Lead at the antimony position (site 4 of 6) in a sheet of Sb₂SSeTe (1 out of 18) was studied in r2SCAN+SOC (remark: doubtful: it includes the strain energy of another functional's geometry), where its substitution energy equals -0.69 eV.